compound  space group  case  theory  result
Ca₂Co₃O₈  No. 12  (311̄) surface plane  r²SCAN  surface energy 0.97 J/m²
Ac₃AuPt₈  No. 160  -  r²SCAN  density 16.64 g/cm³; energy above competing phases 6 meV/atom; cohesive energy 5.92 eV/atom; states at Fermi level 0.56 per eV per atom
CdP₂Sr₂  No. 36  -  an optimally tuned hybrid (PBE-based)  tuned share of exact exchange at short range 22.5 %; spread of the Wannier function that it's tuned on 3.36 Å²
ordered In₁.₅Ga₀.₅O₃  No. 206  -  DD-RSH-CAM with spin-orbit coupling  computed band gap 3.81 eV